| Crystal | System | Method | Remark | Result |
|---|---|---|---|---|
| thermal ALD of Ru on Ru(0001) from RuF5, then CH3OH | doses: 10 Pa for 2 s then 100 Pa for 10 s, with 5 s purges | a mean-field microkinetic model on RPBE//rev-vdW-DF2 (worse than guessing on published processes) | this model missed its lab check; no growth of Ru; that may be false, as this functional puts deposition too far uphill | net growth per cycle (GPC) of Ru at 100 °C 0.00 atoms/nm²; net growth per cycle (GPC) of Ru at 200 °C 0.00 atoms/nm²; net growth per cycle (GPC) of Ru at 300 °C -0.0062 atoms/nm² |
| thermal ALD of RuSi on Ru/Si-terminated CsCl-type RuSi(110) from Ru(acac)2(CO)2, then SiCl4, then H2 | doses: 10 Pa for 2 s then 100 Pa for 10 s then 100 Pa for 10 s, with 5 s purges, acac: acetylacetonate | a mean-field microkinetic model on r2SCAN+rVV10//rev-vdW-DF2 (worse than guessing on published processes) | this model missed its lab check; the model has no sink for the precursor's carbon, so any that stays limits growth; some by-products' volatility is assumed; saturation is unsure, as dense layers rebuild the surface; self-limited growth, off the film's composition, with solid SiO2 favoured | net growth per cycle (GPC) of Ru at 300 °C 0.22 atoms/nm²; net growth per cycle (GPC) of Si at 300 °C 0.33 atoms/nm²; net growth per cycle (GPC) of Ru at 400 °C 0.51 atoms/nm²; net growth per cycle (GPC) of Si at 400 °C 0.76 atoms/nm² |